Calculated properties

| Crystal | Symmetry | Functional | Mean atomic volume [Å^3/atom] |
|---|---|---|---|
| ScTi3Mn8 | R3m | PBEsol | 12.5 |